Calculated properties

r²SCAN+rVV10 predicts that the (10-2) facet of C6Te2F12 in P2_1/c has a surface formation energy of 0.1 J m-2. DFT (r2SCAN) predicts that the (101) facet of tantalum molybdenum boride TaMoB in Cmcm has a surface formation energy of 3.2 J m-2. DFT (r2SCAN) gives the (100) surface of Cd2Ti3O8 in C2/m a surface formation energy of 0.9 J m-2. DFT (r2SCAN) gives the (01-12) surface of CoNiSi4 in R-3m (no spin) a surface formation energy of 1.5 J m-2. DFT (r2SCAN) predicts that the (10-17) facet of lithium metavanadate in R-3 has a surface formation energy of 0.5 J m-2. DFT (r2SCAN) predicts that the (120) surface of Mg2InSbN4 in Pmn21 has a surface formation energy of 1.4 J m-2. DFT (r2SCAN) gives the (111) facet of Co3Ga2 intermetallic in P4/mmm a surface formation energy of 1.8 J m-2. DFT (r2SCAN) predicts that the (10-17) facet of Cu4Zn3Ga2 intermetallic in R-3m has a surface formation energy of 1.1 J m-2. DFT (r2SCAN) gives the (01-12) facet of alpha-bismuth ferrite a surface formation energy of 0.7 J m-2. DFT (r2SCAN) predicts that the (20-1) facet of iridium germanide Ir3Ge4 in C2/m has a surface formation energy of 1.2 J m-2. DFT (r2SCAN) predicts that the (107) surface of Ba3Au4Ga4 in Immm has a surface formation energy of 0.7 J m-2. r²SCAN+rVV10 predicts that the (001) facet of HgGeSe in P2_1/m has a surface formation energy of 0.3 J m-2. r²SCAN+U gives the (100) facet of Fe7AlP8O32 in P1 a surface formation energy of 0.7 J m-2. DFT (r2SCAN) predicts that the (20-1) facet of Ti3Pd7 intermetallic in C2/m has a surface formation energy of 2.0 J m-2. r²SCAN+rVV10 predicts that the (110) surface of Zn2SnSiAs4 in I-4 has a surface formation energy of 0.8 J m-2. r²SCAN+rVV10 gives the (101) facet of CaMgPb intermetallic in Pnma a surface formation energy of 0.8 J m-2. DFT (r2SCAN) gives the (111) facet of lanthanum magnesium platinum oxide La2MgPtO6 in P2_1/c a surface formation energy of 1.5 J m-2. DFT (r2SCAN) predicts that the (112) facet of TaFePt2 intermetallic in I4/mmm has a surface formation energy of 2.2 J m-2. DFT-PBEsol gives the (110) surface of Ti5Si4 in P41212 a surface formation energy of 2.2 J m-2. DFT (r2SCAN) gives the (105) facet of strontium rhodium phosphide SrRh2P2 in I4/mmm a surface formation energy of 0.8 J m-2. DFT (r2SCAN) gives the (211) facet of CoPd3 intermetallic in Pm-3m a surface formation energy of 1.7 J m-2. DFT (r2SCAN) gives the (001) facet of CdCu2GeTeS3 in Cm (remark: may be polar) a surface formation energy of 0.8 J m-2. r²SCAN+rVV10 gives the (11-20) facet of titanium copper antimonide Ti5CuSb3 in P6_3/mcm a surface formation energy of 1.7 J m-2. DFT (r2SCAN) gives the (010) facet of ZrFeCo intermetallic in Imma a surface formation energy of 2.5 J m-2. DFT (r2SCAN) predicts that the (20-1) facet of CaAgZn intermetallic in C2/m has a surface formation energy of 0.7 J m-2. DFT (r2SCAN) predicts that the (312) facet of V6CoIr intermetallic in Pm-3 has a surface formation energy of 3.1 J m-2. r²SCAN+rVV10 gives the (210) facet of europium monoxide in Fm-3m a surface formation energy of 1.1 J m-2. DFT (r2SCAN) predicts that the (100) surface of Ni2GaO4 in Fd-3m has a surface formation energy of 1.3 J m-2. DFT (r2SCAN) predicts that the (20-1) surface of Mg2Al7 in C2/m has a surface formation energy of 0.9 J m-2. r²SCAN+rVV10 gives the (101) facet of SbPO2F6 in P-1 a surface formation energy of 0.1 J m-2. DFT (r2SCAN) predicts that the (001) surface of Fe3Co4 in I4/mmm has a surface formation energy of 2.8 J m-2. DFT (r2SCAN) predicts that the (110) facet of bismuth gallium oxide BiGa31O48 in P1 has a surface formation energy of 1.2 J m-2.